Calculated properties

At the HSE06 level, YLuSc2InN5 in C2 shows an Y2Sc2InN5–Lu2Sc2InN5 mixing energy (C2 endmembers as reference) of -1.114 meV/atom.